Simulation summary

| crystal | space group | case | method | remark | result |
|---|---|---|---|---|---|
| CuNiF$_4$ | Pc | - | r2SCAN+U | - | mean Bader charge (Cu) 1.46 e; mean Bader charge (Ni) 1.51 e; mean Bader charge (F) -0.74 e |
| SrCaGaGe | Amm2 | - | r²SCAN | metallic, and in good metals electrons carry most of the heat | bulk over shear modulus 1.29; longitudinal sound speed 4.57 km/s; transverse sound speed 2.82 km/s; mean sound speed 3.11 km/s; Debye temperature 306 K; minimum lattice thermal conductivity 0.62 W/(m K) |
| YMg2Sn2 | P4/mmm | - | r²SCAN | - | plasma frequency 4.72 eV; rms Fermi velocity 7.89 ×10⁵ m/s; resistivity times mean free path 18.9 ×10⁻¹⁶ Ω m²; lowest plasma frequency 3.91 eV; highest plasma frequency 6.02 eV; resistivity times mean free path along best axis 13.2 ×10⁻¹⁶ Ω m² |
| La$_3$RuTe | Pnma | - | r2SCAN+rVV10 | - | mean Bader charge (La) 1.11 e; mean Bader charge (Ru) -1.92 e; mean Bader charge (Te) -1.43 e |
| RbPbRhF$_6$ | Imma | - | HSE06 | - | theoretical band gap 3.0 eV |
| Ac$_2$Rh | R$\bar{3}$m | - | r2SCAN+rVV10 | - | nearest neighbours (Ac–Rh) 2.96 Å |
| TaBr2Cl2 | Immm | - | r2SCAN+rVV10 | - | quadrupole coupling size (Cl) 10.2 MHz; highest NQR line (Cl) 5.13 MHz |
| Hf2Ni2InSb | Pm | 121Sb Mössbauer spectrum | r²SCAN | - | mean isomer shift against InSb 2.82 mm/s |
| MgAg3Sn2 | Cmcm | - | r²SCAN | - | states at the Fermi level 0.32 per eV per atom |
| ZrAl$_4$C$_4$ | P$\bar{3}$m1 | - | r²SCAN | - | states at the Fermi level per eV per atom of its element (Zr 4d) 0.17; states at the Fermi level per eV per atom of its element (Al 3p) 0.011; states at the Fermi level per eV per atom of its element (C 2p) 0.24 |
| NaCePo2 | R-3m | - | r2SCAN+rVV10 | - | electron density of states mass 23 m_e; effective density of conduction states at 300 K 2.8e+21 per cm³; distance to the next conduction band of its spin 0.00 eV; hole density of states mass 29 m_e; effective density of valence states at 300 K 3.9e+21 per cm³; distance to the next valence band of its spin 0.49 eV |
| BaAu$_2$F$_{12}$ | P1 | - | r2SCAN+rVV10 | - | hole density of states mass 7.7 m_e; effective density of valence states at 300 K 5.4e+20 per cm³; distance to the next valence band 0.09 eV |
| Rb$_2$Sb$_4$O$_{11}$ | C2/m | - | r²SCAN | - | distance to the next valence band 0.00 eV |
| InHf2(PO4)3 | R-3c | - | r²SCAN | - | mean Bader charge (In) 0.91 e; mean Bader charge (Hf) 2.86 e; mean Bader charge (P) 3.92 e; mean Bader charge (O) -1.53 e |
| C$_{15}$H$_{12}$N$_2$OS | P$\bar{1}$ | - | r2SCAN+rVV10 | - | electron density of states mass 7.4 m_e; effective density of conduction states at 300 K 5e+20 per cm³; distance to the next conduction band 0.30 eV; hole mass 5.5 m_e; hole density of states mass 4.4 m_e; effective density of valence states at 300 K 2.3e+20 per cm³ |
| C18H24CuN2O16S2 | P-1 | - | r2SCAN+rVV10 | - | electron density of states mass 6.8 m_e; effective density of conduction states at 300 K 4.5e+20 per cm³; distance to the next conduction band of its spin 0.64 eV; distance to the conduction bottom of the other spin 0.64 eV; hole mass 29 m_e; hole density of states mass 6.1 m_e |
| Mn5PdS8 | F-43m | - | r²SCAN | - | field gradient Vzz (Pd) 0.00 ×10²¹ V/m² |
| K$_3$HPo | Pm$\bar{3}$m | - | HSE06 | - | theoretical band gap 3.4 eV |
| Ba$_2$CuZn$_7$ | P$\bar{4}$m2 | - | r²SCAN | - | states at the Fermi level per eV per atom of its element (Ba 5d) 0.99; states at the Fermi level per eV per atom of its element (Cu 3d) 0.075; states at the Fermi level per eV per atom of its element (Zn 3d) 0.006 |
| VRh$_4$CuGa$_2$ | P4/mmm | - | r²SCAN | - | electrons per atom (filled shells, Ga 4s) 1.2; band centre from the Fermi level (filled shells, Ga 4s) -7.66 eV; electrons per atom (filled shells, Ga 4p) 2.3; band centre from the Fermi level (filled shells, Ga 4p) -4.21 eV |
| DyPd2Si | Pnma | - | r²SCAN | - | elastic constant (C11) 190 GPa; elastic constant (C12) 113 GPa; elastic constant (C13) 105 GPa; elastic constant (C22) 240 GPa; elastic constant (C23) 95.3 GPa; elastic constant (C33) 194 GPa |
| Rh$_2$VGe | Pmmn | - | r²SCAN | - | field gradient Vzz (Ge) 0.30 ×10²¹ V/m²; field gradient's asymmetry (Ge) 0.34; quadrupole coupling size (Ge) 1.45 MHz; highest NQR line (Ge) 0.239 MHz |
| Pb$_3$Sb$_2$Te$_2$S$_4$ | R$\bar{3}$m | - | r2SCAN+rVV10 shifted to the HSE06 gap | - | refractive index at long wavelengths 4.22; electronic permittivity 17.8; refractive index at 589 nm 5.76; birefringence at long wavelengths 0.189; birefringence at 589 nm 0.545; onset of direct absorption at 1 per μm 1.15 eV |
| PdGeTe | F-43m | - | r²SCAN | - | states at Fermi level with spin-orbit coupling 0.13 per eV per atom |
| K$_4$Np$_3$VS$_8$ | R$\bar{3}$m | - | r2SCAN+rVV10 | - | net magnetic moment 0.9 μB/atom |
| monoclinic perovskite bismuth manganite | C2/c | - | r2SCAN+U shifted to the HSE06 gap | - | theoretical onset above band gap 0.07 eV; onset of direct absorption at 10 per μm 2.28 eV; direct absorption at 589 nm 7.9 per μm; efficiency of an ideal solar cell 0.5 μm thick by direct absorption 27.1 % |
| Ca$_3$Ag$_2$ | Immm | - | r²SCAN | - | mean Bader basin volume (Ca) 18.0 Å³; mean Bader basin volume (Ag) 46.0 Å³ |
| Fe2PdPt4Cu | P4mm | - | r²SCAN | - | log moment slope with log volume 0.40; hydrostatic bulk modulus 217 GPa |
| Li$_2$CoO$_3$ | C2/m | - | r2SCAN+U | - | net magnetic moment 0.0 μB/atom |
| C$_{10}$H$_7$F$_3$O$_3$ | P$\bar{1}$ | - | r2SCAN+rVV10 | - | mean Bader charge (C) 0.44 e; mean Bader charge (H) 0.17 e; mean Bader charge (O) -1.18 e; mean Bader charge (F) -0.68 e |
| MoMnAs | F-43m | - | r²SCAN | - | volume 15 Å³/atom |
| BiMoO$_4$Br | C2/m | - | r2SCAN shifted to the HSE06 gap | - | onset of direct absorption at 1 per μm 3.96 eV; theoretical onset above band gap 0.29 eV; onset of direct absorption at 10 per μm 4.35 eV; direct absorption at 589 nm 0.00 per μm; efficiency of an ideal solar cell 0.5 μm thick by direct absorption 0.2 % |